crystal & symmetry & system & functional & remark & result \\
\hline
monoclinic Al$_2$In$_2$N$_3$P & Pm, #6 & neutral Al-on-In antisite (next to 2 N and 2 P), -2.4% biaxial strain in the (001) plane of the ordered structure, 32-atom supercell, referenced to the pure elements & MACE-MPA-0 (machine-learned potential) & - & formation energy -3.01 eV \\
tetragonal TlFe$_2$S$_2$ & I4/mmm, #139 & neutral S-on-Tl antisite, 25-site supercell & BLYP & - & density of states within about 0.4 eV of the Fermi level 0.470 states/eV per atom \\
triclinic TiCsSeS$_2$(100) surface & P$\bar{1}$, #2 & 5.4 Å thin film & HSE06 & - & mean distance to the nearest neighbour 2.494 Å; distance between the film's outermost nuclei 3.192 Å; shortest distance between two atoms 2.137 Å \\
monoclinic PtSrBaO$_3$(100) surface & C2/m, #12 & 12.9 Å thin film & r2SCAN & - & ionization potential 2.22 eV \\
monoclinic VZr$_2$Te$_6$ & C2/m, #12 & - & PBEsol+DMFT & - & largest lasting moment of a d shell in the paramagnet 1.919 μB; largest instantaneous moment of a d shell 2.470 μB; mass enhancement of the quasiparticles 2.665 \\
Ba4Cu3O6Se & Im-3m & neutral O interstitial, 28-atom cell & LDA & - & density of states within about 0.4 eV of the Fermi level 0.168 states/eV per atom \\
MnCu4S5 & I-4 & (100) surface, 4.0 Å film & PBEsol & - & mean distance to the nearest neighbour 2.145 Å; distance between the film's outermost nuclei 2.803 Å; shortest distance between two atoms 2.108 Å \\
hexagonal GaInHf$_4$N$_2$(11$\bar{2}$0) surface & P$\bar{6}$m2, #187 & 6.4 Å thin film & r2SCAN & - & surface energy 1.88 J/m2 \\
tetragonal SrHfO3 & I4/mcm & Y substituting for Hf, 1 in 6 & r2SCAN+D3(BJ)-ATM & doubtful: the cell's symmetry or starting geometry may have kept it from a lower structure & largest spin moment on one atom 0.251 μB \\
orthorhombic tin(II) sulfide & Amm2, #38 & substitutional Al on the Sn site (4-fold site), doped with 8.33% aluminum & r2SCAN & - & density of states within about 0.4 eV of the Fermi level 0.165 states/eV per atom \\
Fe3Co3Ni2 & Fmmm & - & PBEsol & - & volume 10.7 Å³/atom \\
cubic Rh$_2$Yb & Fd$\bar{3}$m, #227 & neutral Rh vacancy, 24-atom cell, Yb-rich growth conditions & r2SCAN & doubtful: it includes the strain energy of another functional's geometry & formation energy 0.62 eV \\